Computed values

Calculations on Hf randomly substituted for Al in RuAl [Pm-3m] (11.8 per 100 lattice sites, or 24% of the Al sites) with DFT (PBEsol) yield a N(E_F) of 0.78 states/(eV atom). With DFT (PBEsol), we obtain for Mo randomly substituted for Ir in Ir [Fm-3m] (5.8 per 100 lattice sites) a N(E_F) of 0.86 states/(eV atom). Calculations on an unsupported nanowire of diameter 1.06 nm with its axis along [2-1-10], made of Cu2Al3 [P-3m1] (25 atoms per repeat, as Al15Cu10) with r2SCAN meta-GGA (remark: magnetic here, unlike the bulk, perhaps spuriously; not relaxed again in its lowest spin state; another spin state competes) yield a N(E_F) of 0.322 states/(eV atom). With PBEsol + non-self-consistent spin-orbit coupling on rescaled r2SCAN geometries, we obtain for an unsupported nanowire of diameter 0.99 nm with its axis along [010], made of PdSi [Pnma] (18 atoms per repeat, as Pd9Si9) a N(E_F) of 0.338 states/(eV atom). With RPBE on rescaled r2SCAN geometries, we obtain for a self-supporting film (orientation (111), thickness 1.14 nm) of TaN [Fm-3m] (9 atomic layers, both faces Ta-terminated) a N(E_F) of 0.457 states/(eV atom). With r2SCAN on PBEsol geometries, we obtain for randomly placed Ag atoms on Ti sites in TiSi2 [Fddd] (11.9 per 100 lattice sites, or 36% of the Ti sites) a N(E_F) of 0.35 states/(eV atom). With PBEsol on rescaled r2SCAN geometries, we obtain for a free-standing 1.68 nm thick (10-10) film of Pd2Si [P-62m] (21 atomic layers, both faces Pd-terminated and cut 0.34 Å above the next Si layer) a N(E_F) of 0.205 states/(eV atom). With r2SCAN meta-GGA, we obtain for an unsupported nanowire of diameter 1.03 nm with its axis along [10-10], made of Pd2Al3 [P-3m1] (38 atoms per repeat, as Al22Pd16) a N(E_F) of 0.298 states/(eV atom). With PBEsol + non-self-consistent spin-orbit coupling on rescaled r2SCAN geometries, we obtain for an unsupported nanowire of diameter 1.01 nm with its axis along [0001], made of NbSi2 [P6222] (36 atoms per repeat, as Nb12Si24) (remark: partly reconstructed from the ideal cut; functionals differ widely on its moments; its moments gain little, and may vanish with more k-points) a N(E_F) of 0.673 states/(eV atom). With PBEsol + non-self-consistent spin-orbit coupling on rescaled r2SCAN geometries, we obtain for a free-standing 0.76 nm diameter [110] nanowire of PtAl2 [Fm-3m] (11 atoms per repeat, as Al7Pt4) (remark: run without spin, though it may be magnetic) a N(E_F) of 0.988 states/(eV atom). With r2SCAN on PBEsol geometries, we obtain for amorphous Ru54W36N10 (a-Ru54W36N10) (melt-quenched) (remark: not fully relaxed; a learned potential made the glass) an electronic density of states at the Fermi energy of 0.72 states/(eV atom). Calculations on an unsupported nanowire of diameter 0.46 nm with its axis along [10-10], made of Al3Ir [P63/mmc] (8 atoms per repeat, as Al6Ir2) with PBEsol on rescaled r2SCAN geometries (remark: partly reconstructed from the ideal cut) yield a N(E_F) of 0.861 states/(eV atom). Calculations on a self-supporting film (orientation (001), thickness 1.14 nm) of TaP [I41md] (8 atomic layers, unlike faces with the top one Ta-terminated, with 9 O atoms/nm² adsorbed in an ordered layer on the top face) with PBEsol + non-self-consistent spin-orbit coupling on rescaled r2SCAN geometries yield an electronic density of states D(E_F) per atom of the conducting material of 0.235 states/(eV atom). With RPBE on rescaled r2SCAN geometries, we obtain for a free-standing 0.69 nm thick (100) film of NbAs [I41md] (4 atomic layers, with 2.4 O atoms/nm² adsorbed in an ordered layer on the top face) (remark: a slightly lower magnetic state may exist) an electronic density of states D(E_F) per atom of the conducting material of 0.774 states/(eV atom). With DFT (PBEsol), we obtain for amorphous Ru30Al45N25 (a-Ru30Al45N25) (melt-quenched) (remark: its elements have begun to separate, so it may depend on the cell's size; not fully relaxed; a learned potential made the glass) an electronic density of states at the Fermi energy of 0.42 states/(eV atom). With DFT (PBEsol), we obtain for randomly placed Nb atoms on Ni sites in NiSi [Pnma] (12.0 per 100 lattice sites, or 24% of the Ni sites) (remark: the lattice partly rebuilt itself on relaxing; a cell changed shape, which a film might not allow; not fully relaxed) a N(E_F) of 0.40 states/(eV atom).